Simulation summary

Ni₁₃Eu₃B₂ (space group P6/mmm)
functional: r2SCAN meta-GGA
cell volume per atom: 12.9 A^3/atom

Cs2Cd3Pb (space group P63/mmc)
functional: r2SCAN meta-GGA
cell volume per atom: 35.8 A^3/atom

SnCsCl₃ (space group R3m)
functional: G0W0 with the Wannier-Mott model (from r²SCAN)
lowest direct exciton energy (G0W0+BSE): 2.37 eV

Rh₂Ba₇O₁₁ (space group I4/mmm)
functional: r2SCAN meta-GGA
cell volume per atom: 17.1 A^3/atom

Os₃NaO₉ (space group P3̄m1)
functional: r2SCAN meta-GGA
mass density: 7.67 g cm⁻³
decomposition energy ΔE_d (compound minus competing phases): 28 meV/atom
E_coh: 5.11 eV atom⁻¹
N(E_F): 0.29 per eV per atom

FeMn₂Si (space group F4̄3m), non-spin-polarized
functional: r2SCAN meta-GGA
formation energy per atom: 0.13 eV atom⁻¹

NbBeB (space group Pmma)
functional: r2SCAN meta-GGA
formation energy per atom: -0.62 eV atom⁻¹

NiO₂ (space group Pnnm)
functional: DFT (PBE)
formation energy per atom: -0.58 eV atom⁻¹